First-principles data

rhombohedral LAO, Sr dopant on a La site next to a N dopant on an O site / DFT-HSE06 (remark: N_O–Sr_La(+5) may not be converged) / metastable transition level ε(5+/4+) measured from the VBM: 0.55 eV / metastable transition level ε(5+/4+) measured down from the CBM: 4.91 eV
theta-aluminum oxide, missing O atom next to a missing O atom / DFT-HSE06 (remark: v_O–v_O(+4) is lower with its parts further apart; v_O–v_O(+4) may not be converged; v_O–v_O(+3) is lower with its parts further apart) / metastable transition level ε(4+/3+) measured from the VBM: 2.95 eV / metastable transition level ε(4+/3+) measured down from the CBM: 3.62 eV
monoclinic ZrO2 (P21/c), N on O's site next to Sr on Zr's site / DFT-HSE06 (remark: N_O–Sr_Zr(+5) may not be converged) / metastable transition level ε(5+/4+) measured from the VBM: 0.67 eV / metastable transition level ε(5+/4+) measured down from the CBM: 4.62 eV
β-gallium(III) oxide (C2/m), missing O atom next to a Zr dopant on a Ga site / DFT-HSE06 (remark: Zr_Ga–v_O(+2) is lower with its parts further apart) / metastable transition level ε(2+/+) measured from the VBM: 1.86 eV / metastable transition level ε(2+/+) measured down from the CBM: 2.34 eV